DFT results

Formula & Symmetry & System & Theory & Remark & Result \\
\hline
GaAlBAs3 & #44 & neutral Al-on-Ga antisite defect, 54-atom cell & r2SCAN meta-GGA & - & mean outward shift of the defect site's first shell of neighbours 0.001 Å; largest shift of a host atom 0.010 Å \\
Ca2Cu3Ga intermetallic & #194 & neutral Ga vacancy, 36-atom cell & r2SCAN meta-GGA & - & mean outward shift of the defect site's first shell of neighbours 0.069 Å; largest shift of a host atom 0.088 Å \\
W6IrCo & Pm-3 & neutral Ir-on-W antisite, 32-atom cell & r2SCAN meta-GGA & - & mean outward shift of the defect site's first shell of neighbours -0.003 Å; largest shift of a host atom 0.030 Å \\
ordered PtS0.8Se1.2 & #164 & neutral S vacancy (site 2 of 2), 45-atom cell & r2SCAN+D3(BJ) & - & mean outward shift of the defect site's first shell of neighbours 0.019 Å; largest shift of a host atom 0.160 Å \\
ZnInGaSe3Te & #1 & neutral Ga-on-Te antisite defect, 35-atom cell & r2SCAN meta-GGA & - & mean outward shift of the defect site's first shell of neighbours 0.007 Å; largest shift of a host atom 0.186 Å \\
scandium iridium silicide (ScIr6Si4) & #187 & neutral Ir vacancy (4-fold site), 33-atom cell & r2SCAN meta-GGA & - & mean outward shift of the defect site's first shell of neighbours -0.039 Å; largest shift of a host atom 0.095 Å \\
In2PSb & P3m1 & neutral In-on-P antisite (site 2 of 3), 36-atom cell & r2SCAN meta-GGA & - & mean outward shift of the defect site's first shell of neighbours 0.156 Å; largest shift of a host atom 0.169 Å \\
Mg3Ag4Al & R-3m & neutral Ag vacancy (next to 6 Ag, 1 Al and 7 Mg), 32-atom cell & r2SCAN meta-GGA & doubtful: the result may have an error that comes from the set-up or the analysis & mean outward shift of the defect site's first shell of neighbours -0.027 Å \\
mercury manganese oxide (HgMnO3) & #148 & neutral O vacancy, 40-atom cell & r2SCAN meta-GGA & - & mean outward shift of the defect site's first shell of neighbours 0.082 Å; largest shift of a host atom 0.916 Å \\
Ga3Al3P4Sb2 & #8 & neutral Sb-on-P antisite defect (site 3 of 4), 36-atom cell & r2SCAN meta-GGA & - & mean outward shift of the defect site's first shell of neighbours 0.194 Å; largest shift of a host atom 0.214 Å \\
Ge3Si4 & #119 & neutral Ge vacancy (site 4 of 4), 28-atom cell & r2SCAN meta-GGA & - & mean outward shift of the defect site's first shell of neighbours -0.201 Å; largest shift of a host atom 1.169 Å \\
NbWRuCo5 & Pmm2 & neutral W vacancy, 32-atom cell & r2SCAN meta-GGA & - & mean outward shift of the defect site's first shell of neighbours -0.045 Å; largest shift of a host atom 0.149 Å \\
ScHfZr2 intermetallic & #123 & neutral Sc-on-Hf antisite defect, 32-atom cell & r2SCAN meta-GGA & - & mean outward shift of the defect site's first shell of neighbours 0.040 Å; largest shift of a host atom 0.047 Å \\
HfPtGa6 intermetallic & #166 & neutral Pt vacancy, 32-atom cell & r2SCAN meta-GGA & - & mean outward shift of the defect site's first shell of neighbours -0.457 Å; largest shift of a host atom 0.486 Å \\
NbMo3C2N2 & P-6m2 & neutral Nb-on-Mo antisite (next to 3 C and 3 N), 32-atom cell & r2SCAN meta-GGA & - & mean outward shift of the defect site's first shell of neighbours 0.022 Å; largest shift of a host atom 0.029 Å \\
Sr2Cu4AsSb3 & #115 & neutral Cu vacancy (site 2 of 3), 30-atom cell & r2SCAN meta-GGA & - & mean outward shift of the defect site's first shell of neighbours -0.013 Å; largest shift of a host atom 0.058 Å \\
Pt5S2Se3Te5 & P3m1 & neutral Se vacancy (site 2 of 3), 60-atom cell & r2SCAN+D3(BJ) & - & mean outward shift of the defect site's first shell of neighbours 0.064 Å; largest shift of a host atom 0.137 Å \\
francium zinc phosphide (Fr4ZnP2) & #166 & neutral Zn vacancy, 28-atom cell & r2SCAN meta-GGA & - & mean outward shift of the defect site's first shell of neighbours 0.194 Å; largest shift of a host atom 0.194 Å \\
Ta3MoZn8 & P3m1 & neutral Zn vacancy (site 4 of 4), 36-atom cell & r2SCAN meta-GGA & - & mean outward shift of the defect site's first shell of neighbours -0.049 Å; largest shift of a host atom 0.233 Å \\
cobalt nickel germanide (Co3NiGe8) & #5 & neutral Co-on-Ge antisite defect (site 1 of 4), 36-atom cell & r2SCAN meta-GGA & - & mean outward shift of the defect site's first shell of neighbours -0.032 Å; largest shift of a host atom 0.197 Å \\
Ga6AlSn intermetallic & #123 & neutral Ga-on-Sn antisite defect, 32-atom cell & DFT (PBEsol) & - & mean outward shift of the defect site's first shell of neighbours -0.079 Å; largest shift of a host atom 0.133 Å \\
Ti4ZnN2 & Cmcm & neutral N vacancy, 42-atom cell & r2SCAN meta-GGA & - & mean outward shift of the defect site's first shell of neighbours 0.062 Å; largest shift of a host atom 0.114 Å \\
yttrium tungsten nitride (YWN3) & #161 & neutral W-on-Y antisite defect, 40-atom cell & r2SCAN meta-GGA & - & mean outward shift of the defect site's first shell of neighbours -0.228 Å; largest shift of a host atom 0.515 Å \\
LaPdGeP & #129 & neutral La vacancy, 32-atom cell & r2SCAN meta-GGA & - & mean outward shift of the defect site's first shell of neighbours -0.002 Å; largest shift of a host atom 0.064 Å \\